Calculated properties

Task: estimate the r2SCAN with spin–orbit coupling result for monoclinic sodium zinc gold oxide (Na3Zn2AuO6) (C2/m).
Answer: spin splitting of the valence band 0.00 meV, linear-in-k valence-band spin-splitting parameter 0.00 eV Å, CB spin splitting 0.00 meV and spin-splitting parameter α of the conduction band 0.00 eV Å

Q: What does r2SCAN+rVV10 give for AgBi3Te5 (C2/m)?
A: The energy offset between the first and second valence bands is 0.36 eV.

Task: estimate the HSE06 result for cubic CuCr4GeS8 (F-43m).
Answer: calculated band-gap energy 0.00 eV

Task: estimate the r²SCAN result for monoclinic intermetallic CrNi6Rh2 (C2/m).
Answer: Cr 3d orbital occupancy per atom 5.0, occupied Cr 3d band center relative to the Fermi level -2.55 eV, Ni 3d orbital occupancy per atom 8.8, occupied Ni 3d band center relative to the Fermi level -2.25 eV, Rh 4d orbital occupancy per atom 8.4 and occupied Rh 4d band center relative to the Fermi level -3.25 eV

Task: estimate the r²SCAN result for tetragonal yttrium cobalt cadmium carbide (Y2CoCdC) (P4/mmm).
Answer: density of states at the Fermi level 0.47 per eV per atom

Q: What does r2SCAN+U give for tetragonal Ce3PuO4Cl4 (P4mm)?
A: The nearest-neighbour Pu–O distance is 2.35 Å, the nearest-neighbour Ce–O distance is 2.36 Å, the nearest-neighbour Pu–Cl distance is 3.10 Å and the nearest-neighbour Ce–Cl distance is 3.15 Å.

Q: What does r²SCAN give for monoclinic intermetallic Mg5Zn12Al2 (C2/m)?
A: The ħω_p is 5.42 eV, the RMS Fermi velocity is 8.20 ×10⁵ m/s, the ρ·λ is 14.7 ×10⁻¹⁶ Ω m², the min. plasma freq. is 5.22 eV, the Drude plasma energy (maximum over directions) is 5.77 eV and the product of bulk resistivity and mean free path (ρ0λ) along the optimal axis is 13.8 ×10⁻¹⁶ Ω m².

Task: estimate the r²SCAN result for monoclinic Cs2NaCo(CN)6 (P21/c).
Answer: m* of holes at 13° from the a-axis 16 m0, hole effective mass along b 16 m0 and hole eff. mass (13° from ab-plane normal) 19 m0

Task: estimate the r²SCAN result for orthorhombic intermetallic ScHf2Pt3 (Pmmn).
Answer: volume-specific absorption cross-section σ_abs/V of a small sphere in H₂O (400–700 nm) 24 μm²/μm³ and volume-specific absorption cross-section σ_abs/V of a small sphere in H₂O (700–1350 nm) 6.8 μm²/μm³

Q: What does r²SCAN give for tetragonal intermetallic Rh9PdPt2 (P4/mmm)?
A: The calculated band-gap energy is 0.00 eV.

Q: What does r²SCAN give for monoclinic scandium titanium tantalum nitride (Sc2TiTaN4) (P2/m)?
A: The mean atoms-in-molecules (AIM) basin volume for Sc is 8.6 Å^3, the mean atoms-in-molecules (AIM) basin volume for Ti is 8.1 Å^3, the mean atoms-in-molecules (AIM) basin volume for Ta is 10.7 Å^3 and the mean atoms-in-molecules (AIM) basin volume for N is 12.2 Å^3.

Task: estimate the r2SCAN+rVV10 result for orthorhombic intermetallic SrCa2Cu2 (Cmc21).
Answer: color coordinate L* 86, a* (CIELAB colour) -1, CIELAB b* (+ yellow, − blue) 9 and C* (CIELAB color) 9

Task: estimate the r²SCAN result for monoclinic intermetallic Mg2Pd3 (C2/m).
Answer: mean atoms-in-molecules (AIM) basin volume for Mg 5.4 Å^3 and mean atoms-in-molecules (AIM) basin volume for Pd 22.1 Å^3

Q: What does r²SCAN give for trigonal Au6GeBi2 (P-3m1)?
A: The Au 5d orbital occupancy per atom is 9.7, the occupied Au 5d band center relative to the Fermi level is -4.66 eV, the Ge 4s orbital occupancy per atom is 1.7, the occupied Ge 4s band center relative to the Fermi level is -8.72 eV, the Ge 4p orbital occupancy per atom is 2.9 and the occupied Ge 4p band center relative to the Fermi level is -4.12 eV.

Q: What does r²SCAN give for monoclinic K3PO3Se (P21/m)?
A: The electron density-of-states effective mass is 0.42 m0, the effective conduction band density of states (300 K) is 6.9e+18 per cm³, the gap to the next-higher conduction band is 0.92 eV, the effective mass of holes is 9.6 m0, the mdh* is 10 m0 and the Nv at room temperature is 8e+20 per cm³.

Task: estimate the r2SCAN+rVV10 result for triclinic InI2Br (P1).
Answer: In 5s orbital occupancy per atom 1.0, DOS-weighted average of E − E_VBM over occupied In 5s states -5.62 eV, In 5p orbital occupancy per atom 1.6, I 5p orbital occupancy per atom 5.2, DOS-weighted average of E − E_VBM over occupied I 5p states -1.42 eV and Br 4p orbital occupancy per atom 5.3